First-principles data

- HfZrO$_4$ (Pc), Sc–Ga complex (Sc$_{Hf}$–Ga$_{Hf}$), polar orthorhombic phase, Hf and Zr in alternate (001) planes, charge -1, spin 1/2, about C1 symmetry, nucleus: Zr with 7 O at 2.02 to 2.34 Å, 2.34 Å from the atom with the most spin: DD-PBE0 on HSE06 geometries (remark: this charge is never the stable one; the isotropic part lacks core polarization) b(⁹¹Zr) (axial hf coupling, A∥ = a + 2b) -0.39 MHz